Simulation summary

PET-MAD-S 1.6 (machine-learned potential) run on (100)-oriented orthorhombic molybdenum digermanide surface, 6.3 Å thin film finished: E_surf = 1.72 J/m^2